DFT results

- monoclinic In7P6As (space group Cm), Sb substitutional on P (Sb_P) (site 6 of 6), 5.56% Sb substitution: DD-r2SCANH (remark: doubtful: differences from other cells or methods may come from unequal k-meshes, smearings or other settings) calculated largest energy gap near the Fermi level 1.319 eV, calculated occupied-unoccupied gap 1.319 eV
- orthorhombic intermetallic NbRu4CuAl4 (space group Amm2), neutral Al on the Ru site (Al_Ru) (next to 4 Al, 4 Nb and 6 Ru), 40-atom supercell: HSEsol DOS near EF (about ±0.4 eV) 0.238 states/eV per atom
- cubic triplatinum tetroxide (space group Pm-3n): GGA-PBEsol DOS near EF (about ±0.4 eV) 0.699 states/eV per atom
- triclinic NbS2F2 (space group P-1), neutral F monovacancy (V_F) (site 1 of 2), 30-atom supercell: PBEsol0 (remark: doubtful) calculated largest energy gap near the Fermi level 2.203 eV